When hexagonal Sc2Co3Ga (space group P63/mmc) is calculated with GGA-PBEsol (remark: doubtful: it relaxed to a cell whose proportions differ from the given one's by over 8%), the c13 is 102.8 GPa, the c33 is 220.7 GPa, the c44 is 43.13 GPa, the largest local spin magnetic moment μ_spin is 0.122 μ_B, the isotropic Poisson ratio (VRH) is 0.320 and the polycrystalline P-wave velocity is 5.829 km/s.
We ran GGA-PBEsol on Mg2Pb3S3Se2 (space group R-3m) and found that its c13 is 47.39 GPa, its c33 is 101.2 GPa, its c44 is 43.05 GPa, its isotropic Poisson ratio (VRH) is 0.284, its polycrystalline P-wave velocity is 4.007 km/s and its transverse sound velocity vt of the polycrystalline aggregate is 2.200 km/s.